Relaxed structures from a DFT study of Er on Al's site in YAl3N4 (Cm)

They can include metastable forms and reference structures, such as a clean host or a free molecule. Learned potentials proposed many of the starting structures, and made any amorphous part.

A periodic cell (Al26ErN36Y9, charge +2), relaxed in r2SCAN with forces of up to 0.48 eV/Å left:
72
Lattice="0 -9.8123 0 9.1326 0 5.0285 -8.6343 -4.9061 5.0669" pbc="T T T"
N 0.14 -8.205 1.281
N 0.137 -1.616 1.282
N 0.121 -4.909 1.394
Al 1.863 -8.186 2.015
Al 1.861 -1.629 2.014
Al 1.841 -4.907 2.091
Al -1.323 -8.153 2.468
Al -1.358 -4.909 2.492
Al -1.323 -1.662 2.471
Al 4.42 -9.815 2.648
N -1.224 -9.813 3.382
N 4.719 -4.909 3.411
N 4.544 -8.095 3.465
N -1.303 -6.549 3.532
N -1.304 -3.271 3.536
N 4.54 -1.721 3.468
N 1.264 -8.208 3.815
N 1.26 -1.604 3.814
N -4.569 -9.811 3.938
N -4.602 -6.518 4.022
N 1.28 -4.906 3.981
N -4.608 -3.292 4.021
Al 0.396 -9.812 4.367
Al 6.172 -8.04 4.409
Al 0.418 -6.614 4.382
Al 6.346 -4.907 4.42
Al 0.417 -3.201 4.383
Al 6.17 -1.773 4.41
Al -5.467 -11.419 4.506
Al -5.466 -8.203 4.507
Al -5.57 -4.907 4.506
Y -2.663 -9.812 5.016
Y 3.057 -11.491 5.099
Y -8.613 -11.425 5.059
Y 8.729 -9.816 5.088
Y -8.612 -8.205 5.058
Y 3.063 -8.132 5.098
Y 3.252 -4.904 5.068
Y -2.726 -6.408 5.265
Y -2.735 -3.403 5.263
N 0.393 -12.766 6.342
N 0.386 -6.86 6.341
N -2.566 -11.489 6.375
N 3.384 -9.811 6.355
N 6.095 -8.189 6.429
N -2.569 -8.137 6.376
N 3.47 -6.516 6.439
N 3.472 -3.293 6.439
N 6.096 -1.625 6.431
N -5.828 -11.43 6.494
N 0.131 -9.812 6.46
N -5.828 -8.197 6.495
N -5.752 -4.908 6.501
N 6.088 -4.907 6.485
Al -0.795 -11.39 7.071
Al 5.099 -9.813 7.08
Al -0.798 -8.234 7.073
Er -0.185 -4.905 7.08
Al 5.16 -6.527 7.157
N -2.378 -4.913 7.15
Al 5.16 -3.284 7.158
Al 2.035 -12.962 7.542
Al -4.106 -11.415 7.486
Al 1.92 -9.81 7.5
Al -4.107 -8.212 7.487
Al 2.031 -6.659 7.539
N 2.062 -11.395 8.524
N 2.064 -8.226 8.523
N 1.774 -4.906 8.488
N -1.847 -4.908 8.633
N -1.402 -11.454 8.943
N -1.404 -8.171 8.944

A periodic cell (Al26ErN36Y9, charge -2), relaxed in r2SCAN with forces of up to 0.19 eV/Å left:
72
Lattice="0 -9.8123 0 9.1326 0 5.0285 -8.6343 -4.9061 5.0669" pbc="T T T"
N 0.13 -8.186 1.3
N 0.19 -4.905 1.321
N 0.123 -1.628 1.3
Al 1.811 -8.177 2.078
Al 1.899 -4.905 2.066
Al 1.808 -1.635 2.078
Al -1.364 -8.194 2.409
Al -1.321 -4.908 2.419
Al -1.365 -1.617 2.411
Al 4.437 -9.816 2.536
N -1.239 -6.578 3.3
N -1.242 -3.236 3.306
N -1.244 -9.811 3.418
N 4.736 -4.91 3.392
N 4.608 -8.146 3.523
N 4.603 -1.671 3.524
N 1.218 -8.161 3.902
N 1.375 -4.902 3.908
N 1.214 -1.644 3.9
N -4.59 -9.813 4
N -4.61 -6.523 3.994
N -4.613 -3.292 3.993
N 7.055 -9.815 4.181
Al 0.375 -9.809 4.413
Al 0.318 -6.45 4.444
Al 0.317 -3.36 4.448
Al -5.461 -11.454 4.531
Al -5.462 -8.171 4.532
Al 6.237 -8.184 4.539
Al -5.503 -4.908 4.528
Al 6.325 -4.908 4.451
Al 6.234 -1.632 4.541
Y 3.271 -4.909 5.04
Y 3.067 -11.48 5.092
Y -2.673 -9.816 5.087
Y 3.075 -8.152 5.091
Y -2.625 -6.464 5.055
Y -2.628 -3.353 5.053
N -2.528 -11.495 6.409
N 3.346 -9.816 6.398
N -2.533 -8.136 6.408
N 3.423 -6.527 6.408
N 3.426 -3.292 6.409
N 0.347 -12.812 6.495
N -5.794 -11.465 6.522
N 0.115 -9.812 6.543
N -5.795 -8.161 6.523
N 5.99 -8.177 6.545
N 0.338 -6.813 6.495
N -2.834 -4.91 6.488
N 6.041 -4.908 6.475
N 5.994 -1.637 6.546
N -5.91 -4.907 6.552
Al -0.815 -11.418 7.142
Al 5.052 -9.813 7.141
Al -0.819 -8.207 7.142
Er -0.666 -4.902 7.054
Al 5.106 -6.538 7.159
Al 5.108 -3.277 7.158
Al 1.977 -13.029 7.536
Al -4.03 -11.481 7.519
Al 1.904 -9.814 7.544
Al -4.033 -8.149 7.52
Al 1.971 -6.6 7.533
N 2.077 -11.423 8.546
N 2.076 -8.205 8.544
N 1.997 -4.91 8.464
N -1.444 -11.464 9.024
N -1.447 -8.162 9.023
Y 0.506 -11.449 10.08
Y 0.502 -8.175 10.078
Y 0.458 -4.906 10.064

A periodic cell (Al26ErN36Y9, charge -1, atomic moments summing to 0.6 μB), relaxed in r2SCAN with forces of up to 0.17 eV/Å left:
72
Lattice="0 -9.8123 0 9.1326 0 5.0285 -8.6343 -4.9061 5.0669" pbc="T T T"
Y 0.005 -9.814 0.025
N 0.133 -8.159 1.321
N 0.176 -4.908 1.322
N 0.131 -1.658 1.321
Al 1.831 -8.17 2.066
Al 1.88 -4.907 2.069
Al 1.83 -1.645 2.067
Al -1.355 -8.182 2.427
Al -1.308 -4.909 2.44
Al -1.355 -1.633 2.426
Al 4.468 -9.816 2.493
N -1.225 -9.814 3.413
N -1.216 -6.568 3.365
N 4.729 -4.911 3.398
N -1.218 -3.249 3.367
N 4.651 -8.165 3.483
N 4.648 -1.654 3.484
N 1.267 -8.184 3.896
N 1.322 -4.905 3.925
N 1.265 -1.627 3.895
N -4.602 -9.814 3.987
N -4.64 -6.527 3.972
N -4.641 -3.289 3.971
N 7.117 -9.814 4.178
Al 0.395 -9.812 4.418
Al 0.375 -6.534 4.436
Al 6.324 -4.908 4.445
Al 0.374 -3.28 4.437
Al -5.487 -11.448 4.51
Al -5.488 -8.18 4.51
Al 6.268 -8.18 4.526
Al -5.531 -4.909 4.489
Al 6.267 -1.636 4.526
Y -2.679 -6.497 5.036
Y 3.242 -4.909 5.025
Y -2.681 -3.319 5.033
Y 3.131 -11.466 5.067
Y -2.679 -9.817 5.064
Y 3.136 -8.167 5.066
N 0.304 -12.831 6.436
N -2.541 -11.485 6.392
N 3.357 -9.816 6.394
N -2.544 -8.148 6.392
N 0.3 -6.797 6.436
N 3.412 -6.529 6.385
N -2.781 -4.909 6.442
N 3.414 -3.29 6.386
N -5.798 -11.457 6.519
N 0.114 -9.813 6.512
N -5.798 -8.171 6.519
N 6.004 -8.168 6.54
N -5.903 -4.908 6.513
N 6.051 -4.909 6.488
N 6.006 -1.647 6.538
Al -0.824 -11.413 7.115
Al 5.059 -9.814 7.138
Al -0.827 -8.214 7.115
Al 5.093 -6.534 7.138
Er -0.692 -4.905 7.105
Al 5.094 -3.282 7.138
Al -4.029 -11.472 7.511
Al 1.891 -9.816 7.514
Al -4.031 -8.159 7.511
Al 1.949 -6.606 7.492
Al 1.952 -3.213 7.494
N 1.943 -4.91 8.425
N 2.05 -11.429 8.515
N 2.049 -8.202 8.513
N -1.439 -11.462 9.001
N -1.441 -8.165 9.001
Y 0.5 -11.446 10.071
Y 0.498 -8.183 10.07

A periodic cell (Al26ErN36Y9, charge +1, atomic moments summing to 0.7 μB), relaxed in r2SCAN with forces of up to 0.22 eV/Å left:
72
Lattice="0 -9.8123 0 9.1326 0 5.0285 -8.6343 -4.9061 5.0669" pbc="T T T"
N 0.133 -8.227 1.253
N 0.13 -1.588 1.253
N 0.135 -4.907 1.387
Al 1.85 -8.191 2.01
Al 1.848 -1.621 2.01
Al 1.854 -4.906 2.088
Al -1.33 -8.175 2.441
Al -1.33 -1.639 2.441
Al -1.353 -4.908 2.483
Al 4.405 -9.814 2.665
N -1.236 -9.814 3.385
N 4.727 -4.908 3.393
N 4.524 -8.088 3.498
N -1.303 -6.576 3.473
N -1.299 -3.242 3.473
N 4.521 -1.728 3.5
N 1.239 -8.202 3.808
N 1.239 -1.607 3.807
N -4.565 -9.813 3.947
N -4.58 -6.513 4.027
N 1.302 -4.905 3.97
N -4.581 -3.3 4.027
Al 0.382 -9.811 4.361
Al 6.161 -8.058 4.439
Al 0.391 -6.59 4.386
Al 6.345 -4.907 4.421
Al 0.393 -3.222 4.384
Al 6.159 -1.756 4.439
Al -5.451 -11.432 4.51
Al -5.451 -8.192 4.51
Al -5.554 -4.907 4.494
Y -2.662 -9.812 5.037
Y 8.791 -9.813 4.977
Y 3.023 -11.498 5.115
Y -8.611 -11.431 5.058
Y -8.611 -8.196 5.058
Y 3.026 -8.128 5.113
Y 3.27 -4.906 5.065
Y -2.677 -6.39 5.239
Y -2.678 -3.42 5.235
N 0.42 -12.748 6.361
N -2.55 -11.499 6.384
N 3.376 -9.813 6.363
N 6.078 -8.189 6.443
N -2.551 -8.127 6.385
N 0.418 -6.878 6.363
N 3.474 -6.515 6.443
N 3.474 -3.298 6.443
N 6.075 -1.626 6.445
N -5.824 -11.436 6.495
N 0.13 -9.812 6.48
N -5.825 -8.189 6.494
N -5.761 -4.907 6.506
N 6.086 -4.907 6.478
Er -0.299 -4.905 6.99
Al -0.791 -11.397 7.083
Al 5.091 -9.813 7.085
Al -0.792 -8.227 7.084
Al 5.163 -6.532 7.164
N -2.419 -4.913 7.21
Al 5.162 -3.281 7.164
Al 2.022 -12.987 7.54
Al -4.093 -11.432 7.486
Al 1.925 -9.813 7.519
Al -4.094 -8.195 7.486
Al 2.021 -6.64 7.539
N 2.076 -11.409 8.532
N 2.076 -8.218 8.531
N 1.838 -4.908 8.48
N -1.865 -4.907 8.71
N -1.409 -11.462 8.96
N -1.41 -8.163 8.961

A periodic cell (Al53ErN72Y18), relaxed in r2SCAN with forces of up to 0.10 eV/Å left:
144
Lattice="-6.4205 -3.2708 -10.0826 -5.9223 -11.4476 0.0128 -11.8446 6.5415 0.0256" pbc="T T T"
Y -12.335 -11.453 -10.058
Y -12.341 -4.905 -10.06
Y -18.254 -3.263 -10.051
Y -18.265 0.016 -10.052
Y -18.234 3.277 -10.012
N -12.187 -13.077 -8.672
N -12.191 -9.812 -8.723
N -18.105 -8.182 -8.73
N -12.208 -6.549 -8.719
N -18.106 -4.899 -8.714
N -12.193 -3.271 -8.716
N -18.125 -1.622 -8.709
N -12.2 -0.008 -8.732
N -18.119 1.635 -8.665
N -15.451 -9.82 -8.59
N -21.371 -8.179 -8.595
N -9.518 -8.169 -8.606
N -15.457 -6.542 -8.594
N -21.349 -4.879 -8.629
N -9.552 -4.927 -8.636
N -15.454 -3.266 -8.598
N -9.552 -1.613 -8.645
N -15.44 -0.025 -8.648
Al -10.482 -9.793 -7.99
Al -16.407 -8.181 -7.981
Al -22.287 -6.48 -7.969
Al -10.504 -6.545 -7.987
Al -16.408 -4.905 -7.971
Al -10.477 -3.267 -7.978
Al -16.416 -1.649 -7.975
Al -10.502 0.003 -7.991
Al -16.374 1.577 -7.986
Al -7.822 -4.926 -7.656
Al -7.82 -1.613 -7.661
Al -13.678 -9.804 -7.616
Al -19.592 -8.182 -7.625
Al -13.697 -6.539 -7.62
Al -19.596 -4.902 -7.62
Al -13.681 -3.265 -7.614
Al -19.603 -1.64 -7.595
Al -13.687 -0.006 -7.639
N -19.444 -6.549 -6.657
N -7.85 -3.268 -6.714
N -13.52 1.631 -6.67
N -13.547 -11.44 -6.632
N -13.561 -8.166 -6.634
N -7.631 -6.545 -6.636
N -13.579 -4.907 -6.636
N -19.492 -3.286 -6.613
N -13.582 -1.621 -6.629
N -4.963 -1.422 -6.157
N -11.057 -9.741 -6.124
N -16.961 -8.186 -6.113
N -11.053 -6.514 -6.115
N -16.977 -4.922 -6.105
N -11.121 -3.262 -6.127
N -16.995 -1.702 -6.111
N -11.041 -0.012 -6.117
N -16.816 1.427 -6.135
Al -11.914 -11.372 -5.624
Al -11.947 -8.142 -5.608
Al -17.845 -6.556 -5.616
Al -11.97 -4.904 -5.612
Al -17.877 -3.304 -5.586
Al -11.971 -1.621 -5.606
Al -17.843 -0.069 -5.603
Al -11.919 1.63 -5.63
Er -5.99 -3.266 -5.531
Y -9.142 -9.807 -5.023
Y -15.043 -8.18 -5.017
Y -20.855 -6.496 -4.98
Y -9.121 -6.533 -5.022
Y -15.06 -4.901 -5.013
Y -9.242 -3.272 -5.009
Y -15.081 -1.638 -5.017
Y -9.107 -0.012 -5.023
Y -14.939 1.596 -4.999
N -8.983 -8.169 -3.679
N -14.921 -6.542 -3.669
N -8.988 -4.902 -3.664
N -14.908 -3.268 -3.667
N -8.98 -1.643 -3.665
N -8.995 1.63 -3.684
N -14.976 3.27 -3.675
N -8.968 -11.416 -3.644
N -12.25 -8.171 -3.566
N -18.193 -6.547 -3.564
N -6.316 -6.535 -3.557
N -12.244 -4.906 -3.562
N -12.23 -1.639 -3.559
N -14.9 -0.028 -3.64
N -6.319 -0.002 -3.567
N -12.27 1.636 -3.583
N -18.155 -3.269 -3.54
N -6.348 -3.272 -3.277
Al -7.279 -8.172 -2.936
Al -13.212 -6.54 -2.934
Al -19.111 -4.886 -2.887
Al -7.315 -4.91 -2.864
Al -13.203 -3.27 -2.934
Al -7.308 -1.633 -2.862
Al -13.194 -0.017 -2.918
Al -7.285 1.633 -2.945
Al -13.236 3.269 -2.927
Al -10.475 -8.175 -2.579
Al -16.409 -6.545 -2.568
Al -10.476 -4.914 -2.556
Al -16.391 -3.269 -2.557
Al -10.469 -1.628 -2.56
Al -4.548 0.002 -2.58
Al -10.487 1.639 -2.587
Al -4.546 -3.271 -2.503
Al -16.39 0.002 -2.545
N -10.346 -9.805 -1.595
N -10.356 -6.551 -1.582
N -16.283 -4.912 -1.578
N -4.399 -4.926 -1.559
N -10.355 -3.269 -1.582
N -16.271 -1.641 -1.566
N -4.404 -1.61 -1.57
N -10.354 0.013 -1.593
N -10.362 3.268 -1.598
N -7.842 -8.176 -1.067
N -13.781 -6.543 -1.073
N -13.773 -3.274 -1.07
N -13.748 -0.002 -1.057
N -1.893 0.01 -1.055
N -7.845 1.635 -1.083
N -13.774 3.273 -1.065
N -7.888 -4.926 -1.022
N -7.878 -1.616 -1.02
Al -8.736 -9.807 -0.567
Al -14.66 -4.908 -0.56
Al -14.649 -1.628 -0.556
Al -2.806 -1.62 -0.56
Al -8.737 3.261 -0.581
Al -8.749 -6.557 -0.535
Al -8.751 -3.27 -0.532
Al -8.744 0.015 -0.544
Al -14.644 1.625 -0.526
Y -11.86 -6.548 0.019
Y -5.934 -4.911 0.012
Y -11.852 -3.267 0.027
Y -5.914 1.623 0.007

A periodic cell (Al26ErN36Y9), relaxed in HSE06:
72
Lattice="0 -9.8123 0 9.1326 0 5.0285 -8.6343 -4.9061 5.0669" pbc="T T T"
Y 0.041 -9.81 0.025
N 0.154 -4.903 1.317
N 0.144 -8.171 1.373
N 0.145 -1.633 1.375
Al 1.866 -4.901 2.049
Al 1.897 -8.117 2.058
Al 1.898 -1.685 2.059
Al -1.419 -8.163 2.391
Al -1.324 -4.905 2.44
Al -1.419 -1.646 2.392
N -1.458 -9.811 3.336
N 4.743 -8.182 3.378
N -1.219 -6.551 3.415
N 4.702 -4.904 3.435
N -1.219 -3.259 3.415
N 4.744 -1.625 3.378
N -4.715 -9.805 3.919
N 1.465 -7.975 3.906
N 1.271 -4.9 3.91
N 1.467 -1.827 3.907
N -4.602 -6.531 3.973
N 7.187 -6.546 3.982
N -4.601 -3.269 3.973
N 7.187 -3.253 3.982
Al 6.331 -8.183 4.432
Al 0.421 -6.499 4.421
Al 0.421 -3.302 4.422
Al 6.332 -1.618 4.431
Al -5.529 -11.465 4.468
Er 0.425 -9.807 4.538
Al -5.53 -8.148 4.469
Al -5.507 -4.9 4.473
Al 6.309 -4.9 4.479
Y -2.844 -9.809 5.037
Y 3.173 -4.903 5.016
Y -2.67 -13.07 5.058
Y 3.335 -8.133 5.053
Y -2.67 -6.544 5.058
Y 3.336 -1.673 5.053
N -2.545 -11.419 6.386
N 3.284 -9.809 6.356
N -2.545 -8.198 6.385
N 5.954 -8.158 6.442
N 3.354 -6.5 6.396
N -2.543 -4.902 6.382
N 3.354 -3.306 6.396
N 5.954 -1.645 6.441
N -5.783 -11.422 6.477
N -5.782 -8.193 6.478
N 0.101 -6.544 6.503
N -5.819 -4.9 6.506
N 6.037 -4.902 6.506
N 0.1 -3.258 6.503
N 0.087 -9.807 6.809
Al 5.032 -9.808 7.114
Al 5.053 -6.507 7.129
Al -0.844 -4.901 7.137
Al 5.054 -3.296 7.13
Al -0.878 -11.436 7.206
Al -0.879 -8.178 7.206
Al -4.027 -11.441 7.498
Al -4.026 -8.178 7.498
Al 1.87 -6.531 7.493
Al -4.041 -4.904 7.472
Al 1.87 -3.276 7.492
Al 1.891 -9.81 7.576
N 2.002 -11.481 8.506
N 2.002 -8.137 8.506
N 2 -4.903 8.492
N -1.388 -4.899 9.017
Y 0.497 -11.457 10.093
Y 0.498 -8.159 10.092

A periodic cell (Al26ErN36Y9, charge +1, net moment 1 μB), relaxed in HSE06 with forces of up to 0.16 eV/Å left:
72
Lattice="0 -9.8123 0 9.1326 0 5.0285 -8.6343 -4.9061 5.0669" pbc="T T T"
Y 0.006 -3.213 0.07
Y 0.048 -0.033 0.082
N 0.158 -4.89 1.315
N 0.145 -8.182 1.363
N 0.219 -1.617 1.585
Al 1.912 -8.108 2.05
Al 1.885 -4.904 2.042
Al 2.076 -1.673 2.007
Al -1.439 -8.149 2.38
Al -1.344 -4.914 2.431
Al -1.487 -1.641 2.453
N -1.505 -9.79 3.343
N 4.753 -8.177 3.383
N -1.213 -6.549 3.407
N 4.717 -4.905 3.437
N -1.252 -3.271 3.42
N 4.713 -1.625 3.396
N 1.403 -1.846 3.791
N -4.728 -9.806 3.901
N 1.472 -7.975 3.893
N 1.285 -4.898 3.898
N -4.601 -6.532 3.971
N 7.201 -6.547 3.971
N -4.611 -3.267 3.953
N 7.215 -3.245 4.004
Al -5.529 -8.152 4.445
Al 6.343 -8.18 4.434
Al 0.428 -6.498 4.416
Al -5.501 -4.896 4.45
Al 0.378 -3.352 4.419
Al 6.323 -1.619 4.435
Al -5.535 -11.464 4.451
Er 0.388 -9.775 4.505
Al 6.325 -4.903 4.479
Y 3.185 -4.919 5.018
Y 3.27 -1.671 5.042
Y -2.7 -13.079 5.073
Y -2.879 -9.795 5.06
Y 3.339 -8.132 5.055
Y -2.663 -6.545 5.061
N 3.279 -9.82 6.346
N -2.539 -11.418 6.379
N -2.52 -8.186 6.4
N 5.949 -8.155 6.433
N 3.343 -6.506 6.412
N -2.524 -4.909 6.396
N 3.344 -3.298 6.377
N 5.963 -1.646 6.44
N -5.777 -11.419 6.469
N -5.741 -8.204 6.459
N 0.113 -6.541 6.496
N -5.778 -4.889 6.489
N 6.031 -4.905 6.497
N 0.112 -3.256 6.475
N 0.096 -9.803 6.776
Al 5.029 -9.803 7.109
Al 5.05 -6.51 7.13
Al -0.825 -4.907 7.145
Al 5.046 -3.3 7.118
Al -0.871 -11.429 7.191
Al -0.853 -8.172 7.216
Al -4.012 -11.442 7.501
Al -3.991 -8.187 7.511
Al 1.855 -6.532 7.5
Al -4.01 -4.892 7.485
Al 1.866 -3.278 7.493
Al 1.883 -9.805 7.575
N 1.993 -11.481 8.494
N 1.967 -8.137 8.536
N 1.974 -4.899 8.515
N -1.366 -4.909 9.037
Y 0.502 -11.452 10.084

A periodic cell (Al26ErN36Y9, charge +2), relaxed in HSE06 with forces of up to 0.11 eV/Å left:
72
Lattice="0 -9.8123 0 9.1326 0 5.0285 -8.6343 -4.9061 5.0669" pbc="T T T"
Y 0.043 -3.141 0.049
Y -0.057 -9.792 0.141
N 0.132 -4.81 1.303
N 0.185 -8.145 1.462
Al 2.165 -1.608 1.702
N 0.328 -1.542 1.696
Al 2.009 -7.937 2.039
Al 1.842 -4.816 2.063
Al -1.527 -8.019 2.291
Al -1.479 -1.727 2.427
Al -1.346 -4.859 2.452
N -1.7 -9.755 3.07
N 4.735 -8.146 3.379
N -1.213 -6.507 3.416
N 4.744 -4.892 3.427
N 4.616 -1.656 3.423
N -1.275 -3.254 3.509
Er 0.419 -9.671 3.707
N 1.583 -7.777 3.873
N 1.254 -4.721 3.936
N -4.648 -3.293 3.944
N -4.593 -9.829 3.962
N 7.172 -9.842 4.014
N -4.668 -6.556 3.95
N 7.233 -3.218 3.991
Al -5.494 -11.44 4.438
Al -5.514 -8.244 4.359
Al 6.33 -8.129 4.403
Al 0.438 -6.414 4.41
Al -5.537 -4.9 4.414
Al 6.352 -4.903 4.463
Al 6.239 -1.631 4.498
Al 0.272 -3.284 4.699
N 0.962 -11.343 4.957
Y -2.674 -9.842 5.05
Y -2.729 -6.566 5.009
Y 3.182 -4.975 4.989
Y -8.577 -11.414 5.075
Y 3.356 -8.207 5.112
Y -2.784 -3.326 5.107
Y 3.174 -1.71 5.134
N 0.458 -10.418 6.139
N -2.515 -11.469 6.384
N -5.756 -11.313 6.441
N 3.515 -9.898 6.413
N -5.748 -8.179 6.423
N -2.534 -8.19 6.392
N 5.944 -8.062 6.361
N 3.307 -6.537 6.416
N -2.564 -4.999 6.413
N 3.312 -3.397 6.407
N 6.009 -1.749 6.43
N -5.749 -14.623 6.523
N 0.102 -6.538 6.525
N 6.037 -4.908 6.488
N 0.046 -3.447 6.659
Al -0.813 -11.595 7.119
Al 5.016 -6.485 7.097
Al 5.028 -3.335 7.109
Al 5.247 -9.83 7.163
Al -0.9 -4.953 7.219
Al -1.009 -7.85 7.264
Al 1.984 -9.965 7.441
Al -3.996 -11.409 7.495
Al -4.018 -8.196 7.509
Al 1.842 -6.591 7.509
Al -4.007 -4.901 7.544
Al 1.839 -3.375 7.538
N 1.926 -8.299 8.442
N 2.016 -11.535 8.497
N 1.912 -5 8.604
N -1.352 -11.422 8.987

A periodic cell (Al26ErN36Y9, charge -2), relaxed in HSE06 with forces of up to 0.12 eV/Å left:
72
Lattice="0 -9.8123 0 9.1326 0 5.0285 -8.6343 -4.9061 5.0669" pbc="T T T"
Y 0.045 -9.817 0.039
N 0.152 -4.96 1.246
N 0.146 -8.124 1.301
N 0.197 -1.645 1.384
Al 1.826 -4.913 2.049
Al 1.958 -1.692 2.049
Al 1.861 -8.102 2.058
Al -1.419 -8.13 2.328
Al -1.351 -4.968 2.355
Al -1.418 -1.661 2.369
Al 4.501 -6.547 2.495
N -1.474 -9.766 3.157
N -1.287 -3.347 3.224
N 4.765 -1.648 3.344
N 4.681 -8.223 3.436
N -1.24 -6.56 3.397
N 4.632 -4.886 3.49
N 1.411 -7.966 3.891
N 7.142 -6.554 3.939
N 1.186 -4.852 3.898
N 1.591 -1.852 3.886
N -4.61 -9.825 3.958
N -4.57 -6.546 3.976
N -4.52 -3.278 4.007
N 7.191 -3.279 3.992
N 7.231 -0.012 3.986
Al 6.299 -8.178 4.428
Al 0.396 -6.491 4.394
Al 0.316 -3.174 4.383
Al 6.337 -1.641 4.423
Al -5.452 -11.471 4.512
Er 0.387 -9.959 4.521
Al -5.463 -8.185 4.491
Al -5.447 -4.9 4.509
Al 6.276 -4.932 4.467
Y -2.67 -9.91 5.033
Y 3.076 -4.879 5.036
Y -2.524 -13.013 5.06
Y -8.616 -8.171 5.069
Y 3.254 -8.155 5.074
Y -2.65 -6.56 5.073
Y 3.423 -1.682 5.088
N 3.337 -9.817 6.393
N -2.518 -8.244 6.382
N 5.94 -8.133 6.416
N 3.333 -6.499 6.396
N -2.516 -4.892 6.386
N 3.382 -3.322 6.437
N 5.945 -1.664 6.402
N -5.817 -11.424 6.518
N -2.709 -11.449 6.498
N -5.769 -8.217 6.468
N 0.11 -6.561 6.549
N 6.013 -4.95 6.463
N -5.796 -4.896 6.508
N 0.145 -3.339 6.677
N 0.142 -9.797 6.864
Al -0.901 -11.459 7.042
Al 5.106 -9.802 7.136
Al 5.04 -6.519 7.11
Al -0.855 -8.202 7.22
Al -0.832 -4.917 7.187
Al 5.102 -3.324 7.152
Al -4.02 -8.217 7.485
Al 1.893 -6.544 7.537
Al -4.026 -4.899 7.472
Al 1.904 -3.303 7.548
Al 1.934 -9.823 7.595
N 2.107 -11.486 8.521
N 2.06 -8.157 8.54
N 2.059 -4.932 8.553
Y 0.48 -11.462 9.96

A periodic cell (Al26ErN36Y9, charge -1, net moment 1 μB), relaxed in HSE06 with forces of up to 0.11 eV/Å left:
72
Lattice="0 -9.8123 0 9.1326 0 5.0285 -8.6343 -4.9061 5.0669" pbc="T T T"
N 0.143 -4.908 1.326
N 0.15 -8.159 1.35
N 0.151 -1.655 1.352
Al 1.895 -8.108 2.056
Al 1.858 -4.906 2.059
Al 1.895 -1.702 2.058
Al -1.397 -8.159 2.387
Al -1.354 -4.909 2.43
Al -1.399 -1.659 2.386
N -1.392 -9.815 3.294
N 4.766 -8.156 3.37
N -1.251 -6.542 3.418
N 4.706 -4.908 3.429
N -1.251 -3.277 3.416
N 4.768 -1.661 3.368
N 1.432 -7.886 3.875
N 1.26 -4.904 3.915
N 1.436 -1.926 3.879
N -4.655 -9.809 3.955
N -4.605 -6.535 3.957
N 7.2 -6.542 3.971
N -4.604 -3.271 3.957
N 7.201 -3.265 3.971
Al 6.336 -8.177 4.436
Al 0.395 -6.477 4.421
Al 0.394 -3.332 4.421
Al 6.337 -1.631 4.434
Al -5.507 -11.458 4.471
Er 0.533 -9.815 4.503
Al -5.508 -8.161 4.472
Al -5.514 -4.904 4.451
Al 6.309 -4.904 4.471
Y -2.75 -9.812 5.01
Y 3.309 -8.194 4.996
Y 3.17 -4.904 5.013
Y 3.315 -1.614 4.996
Y -2.691 -13.081 5.069
Y -2.692 -6.542 5.069
Y -8.578 -4.907 5.092
N -2.536 -11.416 6.378
N 3.348 -9.811 6.419
N -2.535 -8.208 6.377
N 5.983 -8.156 6.441
N 3.345 -6.524 6.372
N -2.568 -4.905 6.405
N 3.343 -3.284 6.371
N 5.981 -1.653 6.441
N -5.778 -11.419 6.471
N -5.777 -8.203 6.472
N 0.089 -6.542 6.512
N -5.839 -4.905 6.459
N 6.019 -4.905 6.484
N 0.087 -3.265 6.512
N 0.115 -9.811 6.788
Al 5.064 -9.809 7.123
Al 5.04 -6.527 7.107
Al 5.04 -3.282 7.107
Al -0.867 -11.436 7.192
Al -0.866 -8.184 7.191
Al -0.861 -4.904 7.151
Al -4.02 -11.431 7.491
Al -4.019 -8.197 7.49
Al 1.879 -6.541 7.479
Al -4.094 -4.908 7.507
Al 1.877 -3.271 7.477
Al 1.923 -9.813 7.57
N 2.021 -11.48 8.51
N 2.021 -8.145 8.51
N 1.995 -4.905 8.469
N -1.383 -4.903 9.029
Y 0.507 -11.449 10.079
Y 0.508 -8.178 10.08

A periodic cell (Al26ErN36Y9, charge +1, net moment 1 μB), relaxed in HSE06 with forces of up to 0.26 eV/Å left:
72
Lattice="0 -9.8123 0 9.1326 0 5.0285 -8.6343 -4.9061 5.0669" pbc="T T T"
Y -0.026 -9.756 0.057
N 0.145 -4.771 1.321
N 0.191 -8.106 1.401
N 0.292 -1.526 1.567
Al 2.169 -1.654 1.815
Al 2.014 -7.904 1.986
Al 1.852 -4.775 2.072
Al -1.509 -8.007 2.281
Al -1.486 -1.69 2.361
Al -1.328 -4.807 2.468
N -1.601 -9.731 3.034
Er 0.551 -9.753 3.441
N 4.707 -8.2 3.399
N -1.215 -6.465 3.399
N 4.741 -4.933 3.439
N 4.63 -1.708 3.423
N -1.249 -3.163 3.525
N 1.548 -7.772 3.816
N -4.645 -3.29 3.917
N -4.534 -9.837 3.952
N 7.219 -6.593 4
N -4.614 -6.548 3.954
N 1.232 -4.654 3.973
N 7.176 -0.081 3.999
Al -5.455 -8.237 4.4
Al 6.297 -8.199 4.436
Al 0.432 -6.405 4.412
Al -5.519 -4.915 4.419
Al 6.259 -1.707 4.442
Al -5.461 -11.434 4.453
Al 6.341 -4.933 4.48
Al 0.245 -3.158 4.769
Y 3.018 -11.455 5.031
Y -2.561 -9.941 5.002
Y -2.68 -6.639 5.037
Y 3.178 -4.922 4.989
Y -8.598 -11.365 5.069
Y 3.293 -8.19 5.098
Y -8.592 -8.035 5.071
Y -2.792 -3.383 5.09
N 0.686 -10.938 5.269
N 3.284 -3.294 6.349
N -2.544 -11.551 6.398
N -5.738 -11.29 6.444
N 3.441 -9.898 6.396
N -2.495 -8.305 6.359
N -5.708 -8.196 6.407
N 5.925 -8.089 6.384
N 3.329 -6.509 6.394
N -2.565 -5.041 6.411
N 6.005 -1.739 6.404
N -5.764 -14.623 6.482
N 0.117 -6.625 6.498
N 6.029 -4.881 6.498
N 0.215 -10.139 6.651
N 0.039 -3.444 6.699
Al 5.184 -9.834 7.124
Al -0.817 -8.253 7.124
Al 5.03 -6.481 7.104
Al 5.003 -3.291 7.074
Al -0.89 -11.621 7.23
Al -0.89 -5.04 7.204
Al -4.005 -11.441 7.508
Al 1.976 -9.933 7.534
Al -3.967 -8.244 7.49
Al 1.864 -6.589 7.492
Al -4.019 -4.944 7.538
Al 1.862 -3.342 7.543
N 2.048 -11.532 8.543
N 2.008 -8.255 8.479
N 1.957 -4.988 8.546
N -1.372 -8.225 8.992
